{"formula": "RuO4 on the (10-15) surface of ruthenium precovered with 8.9 CO species per nm²", "case": "1.35 nm² cell", "xc": "rev-vdW-DF2", "remark": "the layer rearranges into a higher form than its reference, and a lower one may exist; the search may have missed a lower arrangement of the layer", "shortest Ru_ads–Ru_surf distance [Å]": 2.61, "minimum bond length from adsorbed-species oxygen to surface ruthenium [Å]": 1.86, "longest ruthenium-oxygen bond length in the adsorbate [Å]": 2.10}